DFT-PBE run on GaGe (P6₃/mmc), in the SnGe lattice finished: near-Fermi-level density of states (DOS, window half-width ≈ 0.2 eV) = 0.609 states/eV per atom, average electron speed at the Fermi level = 9.114 10⁵ m/s
DFT-PBEsol run on rock-salt CrN (Fm-3m) (remark: not the ground state; doubtful) finished: near-Fermi-level density of states (DOS, window half-width ≈ 0.2 eV) = 1.159 states/eV per atom
DFT-r2SCAN run on HfMoN₂ (P3̄m1) (remark: doubtful) finished: near-Fermi-level density of states (DOS, window half-width ≈ 0.2 eV) = 0.255 states/eV per atom, average electron speed at the Fermi level = 3.691 10⁵ m/s
DFT-r2SCAN run on TiAl₃ (Cmmm) finished: near-Fermi-level density of states (DOS, window half-width ≈ 0.2 eV) = 0.502 states/eV per atom, average electron speed at the Fermi level = 4.953 10⁵ m/s
MS2 run on InBP2 (P3m1) finished: near-Fermi-level density of states (DOS, window half-width ≈ 0.2 eV) = 0.068 states/eV per atom
DFT-PBE run on Ga₂CO (P3m1) finished: near-Fermi-level density of states (DOS, window half-width ≈ 0.2 eV) = 0.126 states/eV per atom
rev-vdW-DF2 run on HfReS₂Se₂ (P6̄m2) finished: near-Fermi-level density of states (DOS, window half-width ≈ 0.2 eV) = 0.423 states/eV per atom
DFT (LDA) run on GaAl2 (P-3m1), -2.4% biaxial strain in the (0001) plane finished: near-Fermi-level density of states (DOS, window half-width ≈ 0.2 eV) = 0.403 states/eV per atom, strain energy = 8.828 meV atom⁻¹